Calculated properties

According to r²SCAN with semicore states, an O atom (bonded to 4 In at 2.13 to 2.31 Å) in amorphous In-Ga-Zn oxide (In:Ga:Zn = 3:1:1) (defect-free, quenched sample 8) (remark: such values missed their lab check; a learned potential made the glass) has a quadrupole coupling C_Q of ¹⁷O of -2.98 MHz.

At the r2SCAN meta-GGA level, an In atom (with a share of the trapped electrons; neighbours O at 2.08, 2.12, 2.19, 2.20 and 2.34 Å; nearest metal Ga at 3.07 Å; 2.19 Å from the defect) at an O vacancy with one H 4.4 Å away (charge -1; as H on metal; the missing O was bonded to 3 In; the metals nearest to the vacant site are In at 1.5 Å, In at 2.2 Å, Ga at 2.5 Å, In at 2.7 Å and In at 3.5 Å) in amorphous InGaZnO_x (In/Ga/Zn molar ratio 3/1/2) (remark: a learned potential made the glass; it may ionize in a larger cell; metals trap two of the electrons, and in HSE06 such forms are almost never as stable as charge +1; includes a lasting rearrangement of the glass) shows a gain of s electrons in the atom's sphere (relative to the same atom without the defect) of 0.05.

At the HISS level, an Ag substitutional on Si in alpha-quartz silica (net spin 1 μB at charge 0 and 0 μB at charge -1) (remark: a lower electronic state was found; such values missed their lab check) shows a relaxation energy (charge 0, from the geometry of charge -1) of 1.40 eV and a relaxation energy (charge -1, from the geometry of charge 0) of 2.06 eV.

According to ωB97M-V/C-PCM//B3LYP-D4, the oxidative reaction between the HO2⁻ ion and the Si–H bond of SiH(SiH3)2–H (a molecular model of silicon) in aqueous medium (2 further explicit waters, etchant at 1 mol/L, multistep oxidation) (remark: this method missed its lab check) has a Gibbs energy of the reactant complex relative to the separated reactants (25 °C) of 26.3 kJ/mol, a Gibbs energy of the first transition state relative to the separated reactants (Si-O forms, 25 °C) of 26.4 kJ/mol, a Gibbs energy of the intermediate relative to the separated reactants (adduct, 25 °C) of 18.1 kJ/mol and a Gibbs energy of the product complex relative to the separated reactants (25 °C) of -413.7 kJ/mol.

According to HSE06 ΔSCF on r²SCAN+rVV10 geometries, a C atom (bonded to O and 2 C; one of 2 alike) of intact adsorbed acetylacetone (enol) on amorphous Al2O3 with 7.2 OH groups/nm² (coverage 0.90 per nm²) (remark: not checked against measurements; one small patch, and a learned potential made the glass; the surface is metastable, as it has a lower form; less sure, as electrons probably drifted into a level that the hole pulls down) has a core-level C 1s binding-energy shift (relative to C bonded to O and 2 C in gaseous Hacac, C-O 1.25 Å, C-C 1.43 to 1.50 Å) of 0.30 eV.

At the level of a mean-field microkinetic model on rev-vdW-DF2 (worse than guessing on published processes), thermal ALD of TiSi on Si-terminated TiSi(210) (axes b < c < a) from Ti(N(CH3)2)4, then SiH4, then H2 (doses: 10 Pa for 2 s then 100 Pa for 10 s then 100 Pa for 10 s, with 5 s purges) (remark: this model missed its lab check; growth from the precursor alone may be false; the model has no sink for the precursor's carbon, so any that stays limits growth; saturation is unsure, as dense layers rebuild the surface; self-limited growth, off the film's composition, with solid SiC favoured) shows a net Si growth per cycle (200 °C) of 0.92 atoms/nm² and a net Ti growth per cycle (200 °C) of 0.46 atoms/nm².

At the r²SCAN on HSE06 geometries level, the complex formed by a substitutional Be dopant and a substitutional Ge dopant in cubic diamond (carbon) (charge -1, spin 1/2, about C3v symmetry, nucleus: C with 4 C at 1.53 to 1.56 Å, 3.77 Å from the atom with the most spin, mean of 3 alike) shows a net spin on the atom (in its Voronoi cell) of 0.025 electrons.

At the HSE06 hybrid DFT level, a Si atom (bonded to 4 N at 1.67 to 1.90 Å; 3.3 Å from the defect's centre; 2.4 Å into the amorphous Si3N4 from the interface) at a Si dangling bond (backed by three N) with Al in place of the Si (charge +2; 1.4 Å into the amorphous Si3N4 from the interface) in a stack of SiO2 with an underlying Si3N4 layer (remark: one small model of the interface; atoms move off their sites) shows an intrinsic-atomic-orbital (IAO) charge of Si (ground state) of 1.45 e.

According to one-shot HSE06 on r²SCAN+rVV10 orbitals and geometries, a free-standing (100) film of 8 cation layers cut from rock salt (Fm-3m) AlN (2×2 cell, with 2 H2O taken up on each face per 32 Å² cell) (remark: not checked against measurements) has an energy of the crystal that it was cut from relative to the bulk wurtzite (P63mc) phase of 314.4 meV per cation.

At the r²SCAN+rVV10 level, initially bare Au(111), after adsorbing 3.4 F per nm² (0.87 nm² cell) (remark: from a provisional projection) shows a mean F-Au ICOHP (added F bonded to 3 Au, in an fcc hollow) of -0.78 eV and a mean F-Au bond order ICOBI (added F bonded to 3 Au, in an fcc hollow) of 0.11.

At the r²SCAN on r²SCAN+rVV10 geometries level, a Cl atom (bonded to Mo) of intact adsorbed MoO2Cl2 on HfO2(001) (monoclinic, aminated, 3.8 bridging NH2 + 3.8 bridging OH per nm²) (coverage 0.95 per nm²) (remark: the surface is metastable, as it has a lower form) shows a Bader charge of Cl (ground state) of -0.51 e, a Bader charge of Cl (with the core hole, counting its charge) of 0.12 e and an adsorbate's gain of Bader electrons with the core hole (which overstates the charge transfer) of 0.23.

At the r²SCAN-D4//ωB97X-D3(BJ) level, the gas-phase proton-transfer reaction SnClF3 + HF → SnF4 + HCl shows a reaction enthalpy at 298 K of 34.1 kJ/mol.

At the harmonic transition-state theory on optB88-vdW//rev-vdW-DF2 level, the reaction Rh(CH2CHCHCH2)(Cp)* → Rh(CH2CHCHCH)(Cp)* + H* on Rh(111) precovered with 12.7 H per nm² (1.57 nm² cell) (remark: the same calculation in rev-vdW-DF2 missed its lab check on clean surfaces' barriers; may be too fast, as any rise to the separated fragments isn't counted) shows a log10 of the reaction probability per collision from the gas (300 °C, if the layer doesn't block it) of 0.0.

At the LAK + Landauer transport level, substitutional Mo on the Al sublattice at the Σ11 (113)[1-10] symmetric tilt boundary in L12 Al3Sc (1.81 solute atoms per nm²) (remark: the same calculation in r2SCAN missed its lab check on pure metals' clean boundaries; may not be converged) shows a specific resistance added to the clean boundary's of -0.090 fΩ m², a specific resistance of 1.69 fΩ m², a mean electron reflection probability of 49.1 % and a Landauer conductance per area of 0.2906 ×10¹⁵ S/m².

At the transition-state theory with Eckart tunneling on PW6B95-D3(BJ)//ωB97X-D3(BJ) level, the gas-phase proton-transfer reaction SiI(OCH3)3 + HI → SiI2(OCH3)2 + CH3OH (remark: the same calculation in ωB97M-V missed its lab check on rates) shows a log10 of the rate constant in cm³ molecule⁻¹ s⁻¹ (100 °C, high-pressure limit) of -25.4, a log10 of the rate constant in cm³ molecule⁻¹ s⁻¹ (200 °C, high-pressure limit) of -23.0, a log10 of the rate constant in cm³ molecule⁻¹ s⁻¹ (300 °C, high-pressure limit) of -21.4 and a log10 of the rate constant in cm³ molecule⁻¹ s⁻¹ (400 °C, high-pressure limit) of -20.2.

At the rev-vdW-DF2 level, an ordered monolayer of the carboxylic acid C7H6O2 (R-COOH → RCOO* + ½ H2, R = phenyl) on clean Ti(0001) (3.37 molecules per nm², 1 per cell) (remark: r2SCAN+rVV10's magnetism here may be an artefact; a carboxylate has bent over, and binds through its carbon too; without spin, though the layer may be magnetic) shows a mean number of bonds to the surface of 9 per molecule, a mean bond length from the molecule's O to the surface's Ti of 2.13 Å and a mean bond length from the molecule's C to the surface's Ti of 2.38 Å.

At the r²SCAN+rVV10 level, a single Ag adatom on Al(100) shows a distance to the nearest Al atom (at the easiest hop's saddle) of 2.49 Å, a height above the clean surface's outermost atom (at the easiest hop's saddle) of 1.85 Å and a magnitude of its Hirshfeld spin moment (at the easiest hop's saddle) of 0.00 μB.

According to B3LYP-D4/C-PCM, the aqueous cleavage of the Ti-N bond of TiF3-NH2 (a cluster model of the oxidised surface of a nitride of Ti) by H3PO4 (3 further explicit waters, etchant at 1 mol/L, a path on which the metal first binds the new group) (remark: this method missed its lab check; the metal has fewer neighbors than in many solids, so may react far more easily than its film; the metal may hold too few waters; ωB97M-V's barriers on metals are below measured ones) has a Gibbs energy rise at 25 °C (between the two points that set ωB97M-V's barrier) of 47.1 kJ/mol.

According to optB86b-vdW on r²SCAN geometries, a Nb substitutional on Hf in HfB2 (hafnium diboride) (space group P6/mmm, No. 191) (rich limits set by the pure elements or spontaneous vacancies, ignoring other compounds) (remark: not checked against measurements; may not be converged with the cell's size) has a solution energy (Hf-rich, Nb from bulk Nb) of 0.85 eV and a solution energy (B-rich, Nb from bulk Nb) of -2.27 eV.

At the r²SCAN+rVV10 level, NH2 on clean RuO2(110) (coverage 0.85 per nm², intact) (remark: the slab's magnetism is unchecked; the slab's magnetism is probably much exaggerated) shows a net Bader charge on the adsorbate of -0.16 e, a work function change on adsorption of -0.34 eV and a magnitude of the adsorbate's Hirshfeld spin moment of 0.04 μB.

According to r²SCAN with semicore states, an O atom (bonded to 3 In at 2.12 to 2.17 Å) in In2O3 in the amorphous state (defect-free, quenched sample 6) (remark: such values missed their lab check; a learned potential made the glass) has a quadrupole coupling C_Q of ¹⁷O of 4.90 MHz.

At the LC-ωPBE-D3(BJ)/SMD//B3LYP-D4 level, the aqueous cleavage of the Si-N bond of Si(NH2)3-NH2 (a cluster model of silicon nitride) by NH3 (3 further explicit waters, etchant at 1 mol/L, associative path) (remark: this method missed its lab check; ωB97M-V's Si-N barriers are far below those from measured etch rates) shows a Gibbs energy barrier at 25 °C (largest rise from the reactants or any minimum reached first) of 63.3 kJ/mol and a log10 of the Eyring rate per bond in s⁻¹ (25 °C, 1 mol/L of etchant) of 1.7.

At the RPBE on r²SCAN geometries level, an Re atom occupying an Ru site in amorphous Ru70Ta30 (mean over sites) (remark: not checked against measurements; a learned potential made the glass; sites were chosen for an easy hop of the host's atom) shows a binding energy to a neighbouring Ru vacancy (positive if they attract) of 0.00 eV and a barrier to hop into a neighbouring Ru vacancy of 0.46 eV.

At the r²SCAN ΔSCF on r²SCAN+rVV10 geometries level, an N atom (in C2H6N; bonded to 2 C, and to In of the surface) of the adsorbed product of the step Hf(NMe2)4 → Hf(NMe2)3* + NMe2* on clean (110)-oriented InAs surface (coverage 0.64 per nm²) (remark: not checked against measurements; the product may have lower forms) shows a core-level N 1s binding-energy shift (relative to N bonded to 2 C and Hf in gaseous Hf(NMe2)4) of -1.35 eV, an initial-state part of the N 1s shift (relative to N bonded to 2 C and Hf in gaseous Hf(NMe2)4) of 0.42 eV and a final-state (screening) part of the N 1s shift (relative to N bonded to 2 C and Hf in gaseous Hf(NMe2)4) of -1.77 eV.

According to RPBE on r²SCAN geometries, solute Fe atoms in NbN (niobium nitride) (space group P-6m2, No. 187) (rich limits set by the pure elements or spontaneous vacancies, ignoring other compounds) (remark: the same calculation in r2SCAN missed its lab check) has an equilibrium activation energy of diffusion by Nb vacancies, from its most stable site (Nb-rich) of 5.24 eV, an equilibrium activation energy of diffusion by N vacancies, from its most stable site (Nb-rich) of 6.08 eV, an equilibrium activation energy of diffusion by Nb vacancies, from its most stable site (N-rich) of 3.33 eV and an equilibrium activation energy of diffusion by N vacancies, from its most stable site (N-rich) of 11.81 eV.

At the TASK on r²SCAN+rVV10 geometries level, a shorted capacitor of wurtzite Al0.67Sc0.33N (0001) on Pt(111) and under Zr-ended ZrN(111) (8 cation planes thick, ordered alloy with zigzag chains of the rarer cation, fcc Pt and rock-salt ZrN strained to fit the film, abrupt single-domain model, at the top electrode) (remark: the same calculation in r2SCAN+rVV10 missed its lab check; includes any change in the interface's bonding) shows a change in the electron barrier on polarization switching (pointing away from the electrode minus toward it) of 0.58 eV.

At the r2SCAN meta-GGA level, an O vacancy near an interface of the HfO2/SiO2/Si(001) stack (0.1 Å into the amorphous HfO2 from interface 3, the second interface of SiO2 with HfO2, at a site bonded to 2 Hf + 1 Si, Fermi level at the VBM of Si, against O2 molecules) (remark: one site in one model; a lower structure may be missing; not checked against measurements) shows a formation energy (charge +2) of 6.09 eV.

According to DFT-LDA, zb-ZnO with 4.17% of the cations replaced by Na and 2.08% of the O sites left vacant for charge compensation (stress-free, one quasi-random Zn46Na2O47 cell) (remark: not checked against measurements) has an energy relative to the wurtzite phase of 14.8 meV per formula unit.

At the r²SCAN+rVV10 level, the reaction Al* + F* + HNMe2(g) → Al(NMe2)* + HF(g) at a top Al atom (originally bonded to 6 F) on α-AlF3(01-12) at its sixfold site (1.92 nm² cell) (remark: not checked against measurements) shows a reaction energy of the ligand's uptake of 1.11 eV.

At the rev-vdW-DF2 level, the reaction Sc(N(CH3)2)* + H* → Sc* + HN(CH3)2* on Sc/Si-terminated ScSi(010) (axes c < a < b) (remark: the saddle is only one stage's, and another may be higher; DFT didn't follow the whole path) shows a Sc-N distance in the transition state (breaking bond) of 2.21 Å, a N-H distance in the transition state (forming bond) of 1.33 Å, a magnitude of the transition state's imaginary frequency (rigid slab) of 1161 cm-1, a net Bader charge on the adsorbate in the transition state of -0.05 e and a zero-point correction to the forward barrier of 0.00 eV.

At the RPBE level, TaSi2 (tantalum disilicide) (space group P6222, No. 180) (C40 structure) shows a lattice constant a of 4.826 Å and a lattice constant c of 6.623 Å. As measured, it has a = 4.782, c = 6.565 Å (CrSi2 type).

According to PBEsol at r²SCAN's lattice, the complex formed by a Li substitutional on Ga and a Mn substitutional on Ga in GaN (gallium nitride) (charge -1, Cs symmetry) has a mean distance from Li to 3 N neighbours (for the defect's Li) of 2.003 Å.